ordered W₀.₅Mo₀.₅Se₂ in P6̄m2, point defect Se_Mo⁰, cell size N_atoms = 24 by DFT (LDA) (remark: doubtful) => total spin moment ms of the cell 0.454 μB, maximum local spin moment 0.110 μB
ordered Hf₀.₅Ti₀.₅O₂ in P2₁/m, point defect N_O (next to 1 Ti), 1-in-32 replacement by DFT-PBEsol => total spin moment ms of the cell 1 μB, maximum local spin moment 0.476 μB